According to HSE, the (101) surface of WGe2 [I4/mmm] (15.3 Å film) has an electron work function of 4.93 eV.
According to r2SCAN+rVV10, Cu<sub>Co</sub> in NiCo [R-3m, no. 166] (with 25% copper) has a density of states within about 0.4 eV of the Fermi energy of 0.969 states/eV per atom, a spin polarisation of the electronic states near the Fermi level of -70.79 %, a total spin moment per cell of 8.283 μ_B and a largest local spin magnetic moment μ<sub>spin</sub> of 1.952 μ_B.
According to PET-OMAD-S (machine-learned potential), a neutral Se vacancy in Sc4SeS3 [Cmmm] (32-atom cell, from the pure elements) has a defect formation enthalpy ΔH<sub>f</sub> of 3.52 eV.
At the PET-MAD-S 1.6 (machine-learned potential) level, Ti<sub>3</sub>Zr<sub>3</sub>GeSi<sub>2</sub> [P-62m, no. 189] shows an isotropic shear modulus μ (Hill approximation) of 67.09 GPa, a polycrystalline Young's modulus (Hill) of 168.6 GPa, a C11 of 203.5 GPa, a C12 of 69.79 GPa, a C13 of 83.69 GPa and a C33 of 161.0 GPa.
At the MACE-MPA-0 (machine-learned potential) level, Br<sub>S</sub> in Al<sub>2</sub>Na<sub>2</sub>SSe<sub>3</sub> [C2, no. 5] (1 of 6 replaced) shows a substitutional energy of 0.76 eV.
According to r²SCAN, Sr<sub>Ca</sub> in β-CaB<sub>2</sub>H<sub>8</sub> [P4<sub>2</sub>/m, no. 84] (1 of 4 replaced) has an a of 6.716 Å, a cell parameter along the c axis of 4.438 Å, a mean dopant-site bond length (CN = 20) of 2.733 Å and a per-atom volume change ΔV/V<sub>0</sub> of 3.352 %.
According to PBEsol+DMFT, a (11-20)-oriented surface of AlMoN<sub>2</sub> [P3m1, no. 156] (4.5 Å thick) has a calculated electronic band gap of 0.00 eV.
At the GGA-PBEsol level, Tl<sub>2</sub>Li<sub>3</sub>Br<sub>5</sub> [C2/m, no. 12] shows a formation energy from the elements of -1.34 eV atom⁻¹.